When a nickel-for-aluminum substitution (NiAl) in scandium aluminum nitride (ScAl7N8) (space group No. 8) (an ordered alloy, on the 2a site with 4 N neighbours at a mean 1.91 Å) is calculated with hybrid DFT (HSE06), the distance from the Ni atom to its nearest neighbour, N (charge -1) is 2.00 Å, the displacement of the Ni atom from the lattice site (charge -1) is 0.06 Å, the distance from the Ni atom to its nearest neighbour, N (charge -2) is 2.08 Å and the displacement of the Ni atom from the lattice site (charge -2) is 0.16 Å.